Simulation summary

Task: estimate the DFT (r2SCAN) result for BaZnB2O5 [C2].
Answer: calculated direct gap E_g^dir 4.61 eV